Formula, Space group, Theory, Result
Ca1 Co1 Ga2 Zn1, P4/mmm, r²SCAN, mean Bader charge (Ca) 1.37 e; mean Bader charge (Co) -0.71 e; mean Bader charge (Zn) -0.17 e; mean Bader charge (Ga) -0.25 e
C8H11N4NaO8, P-1, r2SCAN+rVV10, mean Bader charge (Na) 0.90 e; mean Bader charge (C) 1.20 e; mean Bader charge (O) -1.26 e; mean Bader charge (N) -1.35 e; mean Bader charge (H) 0.46 e
Cl4 In1 Na1 Tl2, P2/m, r2SCAN+rVV10, mean Bader charge (Na) 0.89 e; mean Bader charge (Tl) 0.72 e; mean Bader charge (In) 0.78 e; mean Bader charge (Cl) -0.78 e
Ac4 Co3 Fe1 O12, P-1, r2SCAN+U, mean Bader charge (Co) 1.53 e; mean Bader charge (Fe) 1.90 e; mean Bader charge (Ac) 2.29 e; mean Bader charge (O) -1.30 e
Cl2 Sb1 Se4 Tl5, Amm2, r2SCAN+rVV10, mean Bader charge (Tl) 0.61 e; mean Bader charge (Sb) 1.19 e; mean Bader charge (Se) -0.70 e; mean Bader charge (Cl) -0.72 e
Ca2 Ge1 Ni2, Fdd2, r²SCAN, mean Bader charge (Ca) 1.30 e; mean Bader charge (Ni) -0.86 e; mean Bader charge (Ge) -0.89 e
Pd2Zn2In, P4/mbm, r²SCAN, mean Bader charge (Pd) -0.63 e; mean Bader charge (Zn) 0.39 e; mean Bader charge (In) 0.47 e
Mg1 Rh9 W2, P4/mmm, r²SCAN, mean Bader charge (Mg) 1.61 e; mean Bader charge (W) 1.15 e; mean Bader charge (Rh) -0.43 e
Ge1 La6 Ru2, C2/c, r²SCAN, mean Bader charge (La) 0.84 e; mean Bader charge (Ru) -1.60 e; mean Bader charge (Ge) -1.85 e
C20H32Cl9In3P4, P1, r2SCAN+rVV10, mean Bader charge (In) 1.56 e; mean Bader charge (C) -0.42 e; mean Bader charge (P) 1.76 e; mean Bader charge (H) 0.08 e; mean Bader charge (Cl) -0.65 e
Cl1 La4 P2 Se1, P2/m, r2SCAN+rVV10, mean Bader charge (La) 1.55 e; mean Bader charge (P) -1.91 e; mean Bader charge (Se) -1.46 e; mean Bader charge (Cl) -0.93 e
hexagonal YGaO3, P63cm, r²SCAN, mean Bader charge (Y) 2.24 e; mean Bader charge (Ga) 1.94 e; mean Bader charge (O) -1.39 e
Be1 F5 Mo1, C2/c, r2SCAN+U, mean Bader charge (Be) 1.79 e; mean Bader charge (Mo) 2.24 e; mean Bader charge (F) -0.81 e
As1 Hf1 Ni2, P63/mmc, r²SCAN, mean Bader charge (Hf) 1.72 e; mean Bader charge (Ni) -0.53 e; mean Bader charge (As) -0.65 e
Ga1 In6 Mg12, R-3, r²SCAN, mean Bader charge (Mg) 1.23 e; mean Bader charge (In) -2.12 e; mean Bader charge (Ga) -2.03 e
Y2Al3Ge2, C2/m, r²SCAN, mean Bader charge (Y) 1.50 e; mean Bader charge (Al) 0.16 e; mean Bader charge (Ge) -1.74 e
Au1 Ba1 La1 S2 Te1, Cmcm, r2SCAN+rVV10, mean Bader charge (Ba) 1.47 e; mean Bader charge (La) 1.85 e; mean Bader charge (Au) -0.27 e; mean Bader charge (Te) -0.77 e; mean Bader charge (S) -1.14 e
Fr2TlCoF6, Immm, r2SCAN+U, mean Bader charge (Fr) 0.94 e; mean Bader charge (Tl) 0.89 e; mean Bader charge (Co) 1.97 e; mean Bader charge (F) -0.79 e
CrP2, C2/m, r²SCAN, mean Bader charge (Cr) 0.87 e; mean Bader charge (P) -0.43 e
Al3 Pd2 Sr2, C2/m, r²SCAN, mean Bader charge (Sr) 1.30 e; mean Bader charge (Pd) -2.51 e; mean Bader charge (Al) 0.81 e
Fe3 In16 Y4, P4/mmm, r²SCAN, mean Bader charge (Y) 1.51 e; mean Bader charge (Fe) -0.10 e; mean Bader charge (In) -0.36 e
La3Rh2Ag2Ge4, Immm, r²SCAN, mean Bader charge (La) 1.55 e; mean Bader charge (Rh) -0.68 e; mean Bader charge (Ag) -0.68 e; mean Bader charge (Ge) -0.48 e
hexagonal barium zirconium selenide, -, r2SCAN+rVV10, mean Bader charge (Ba) 1.55 e; mean Bader charge (Zr) 1.98 e; mean Bader charge (Se) -1.18 e
B12 Sr1 Y1, Fm-3m, r²SCAN, mean Bader charge (Sr) 1.50 e; mean Bader charge (Y) 1.97 e; mean Bader charge (B) -0.29 e